Calculated properties

When PH3 adsorbed on the clean β-Mo2N(001) surface (adsorbed without dissociation, 0.69/nm²) is calculated with r2SCAN+rVV10 (remark: the surface is metastable, as it has a lower form; at best metastable, as a reacted form is lower in r2SCAN+rVV10), the shortest P_ads–Mo_surf bond distance is 2.48 Å and the largest change in P-H bond length on adsorption is -0.006 Å.